DFT results

According to r2SCAN, La₂ScSnC (space group P4/mmm) has a number of 5d electrons per lanthanum atom in filled states of 2.1, a number of 4f electrons per lanthanum atom in filled states of 0.2, an occupied La 4f band center relative to the Fermi level of -1.70 eV, a number of 3d electrons per scandium atom in filled states of 1.6, an occupied Sc 3d band center relative to the Fermi level of -1.73 eV and a number of 5s electrons per tin atom in filled states of 1.4.